Formula & System & Method & Remark & Log10 of the uptake rate on Ru(0001) over that on SiO2 (150 °C) & Log10 of the uptake rate on Ru(0001) over that on SiO2 (250 °C) & Log10 of the uptake rate on Ru(0001) over that on SiO2 (350 °C) \\
\hline
Ru(0001) (clean) vs. a-SiO2 (4.1 OH nm⁻²) & initial uptake of bis(2,4-dimethylpentadienyl)ruthenium after the inhibitor aniline (100 Pa; a full layer wherever it stays), at 10 Pa precursor & transition-state theory on r2SCAN+rVV10 (no better than guessing on published processes) & this method missed its lab check on sticking probabilities; first steps on ideal surfaces, not a film's selectivity; one patch of a glass that a learned potential made; the slab has a lower form; this approach missed its lab check on selectivity; uptake on Ru(0001) may be too high; uptake on SiO2 is rough & 6.2 & 3.8 & 2.8 \\